Calculated properties

| formula | system | functional | remark | result |
|---|---|---|---|---|
| the reaction CHNC(CH3)NC* → CNC(CH3)NC* + H* on Ru(0001) | - | RPBE//rev-vdW-DF2 | not checked against measurements | reaction energy (each species adsorbed separately) -0.37 eV |
| Mo(110) clean surface | reaction MoCl4* → MoCl3* + Cl* (further dissociation; following MoCl5 → MoCl4* + Cl*; the grafted Mo is bonded to four Mo of the surface), in-plane supercell area 1.12 nm² | rev-vdW-DF2//r2SCAN+rVV10 | not checked against measurements; other bonds change too | reaction energy -0.51 eV |